{"formula": "AgCuF6", "sg": "P312", "case": "neutral F vacancy, 24-atom cell", "xc": "N12", "remark": "doubtful", "total magnetic moment per cell [μ_B]": 0.000, "maximum atom-resolved spin moment [μ_B]": 0.001}
{"formula": "KHBr2", "sg": "P6_3/mmc, hexagonal", "case": "neutral vacant Br site, relative to the pure elements, supercell of 32 atoms", "xc": "r2SCAN", "defect formation energy [eV]": 3.45}